| crystal | case | functional | remark | result |
|---|---|---|---|---|
| Al2O3 (amorphous, bare surface) | surface Al atom (bonded to 5 O; 2.4 Å below the adsorbate-free surface's top heavy atom) beside reacted acetylacetone (enol) (split into C5H7O2 (on Al) and H (on O)), θ = 0.90 nm⁻² | r2SCAN ΔSCF on r2SCAN+rVV10 geometries | one small patch, and a learned potential made the glass; its calibration, in a metal, may not carry over; other products may be lower | core-level Al 2p3/2 binding energy (from the vacuum level of the adsorbate-free surface, calibrated to one measured line) 80.05 eV |
| clean (111) surface of aluminum | surface Al atom (bonded to 5 Al, and to O and C of the adsorbate; 0.4 Å above the adsorbate-free surface's top heavy atom) beside reacted Mo(CO)6 (split into C6MoO5 (on Al) and O (on Al)), θ = 0.91 nm⁻² | r2SCAN ΔSCF on r2SCAN+rVV10 geometries | its lab check passed, but had no case like this; other products may be lower | core-level Al 2p3/2 binding energy (from the Fermi level, calibrated to one measured line) 72.87 eV; core-level Al 2p3/2 binding-energy shift (relative to the substrate's own line) 0.22 eV; initial-state part of the Al 2p3/2 shift (relative to the substrate's own line) -0.14 eV; final-state (screening) part of the Al 2p3/2 shift (relative to the substrate's own line) 0.36 eV |